{"formula": "ordered Hf₀.₆Ti₀.₄O₂", "sg": "I4/mmm", "xc": "r2SCAN", "ΔHf [eV atom⁻¹]": -3.52}